Computed values

| compound | space group | theory | rms atomic displacement of aluminum per Cartesian direction at 298 K [Å] | rms atomic displacement of antimony per Cartesian direction at 298 K [Å] | rms atomic displacement of arsenic per Cartesian direction at 298 K [Å] |
|---|---|---|---|---|---|
| Al2SbAs | I-42d | r²SCAN+rVV10 | 0.098 | 0.092 | 0.090 |